| compound | symmetry | method | remark | net spin moment [Bohr magnetons per atom] |
|---|---|---|---|---|
| GdAu3O6 | I41/a | DFT (r2SCAN) | the magnetic order is undecided | 0.70 |
| Gd2Y2O4TeF2 | I4/mmm | hybrid DFT (HSE06) | the magnetic order is undecided | 1.27 |
| Li6CrF8 | I4/mmm | r2SCAN+U | the magnetic order is undecided | 0.27 |
| MgTaN2 | P63/mmc | DFT (r2SCAN) | the magnetic order is undecided | 0.18 |
| Cu2Te | Pmmn | DFT (r2SCAN) | - | 0.00 |
| Ca8Mg2NiPt | P-4m2 | DFT (r2SCAN) | - | 0.00 |
| 2H-GaSb | - | hybrid DFT (HSE06) | - | 0.00 |
| ScZr2N3 | P63/mmc | r2SCAN+rVV10 | - | 0.00 |
| CaYZnGaAs2O2 | R3m | r2SCAN+rVV10 | - | 0.00 |
| RbYTe2 | P63/mmc | DFT (r2SCAN) | - | 0.00 |
| MgAl2GeAs4 | I-4 | DFT (r2SCAN) | - | 0.00 |
| MgSi(BO3)2 | R-3 | r2SCAN+rVV10 | - | 0.00 |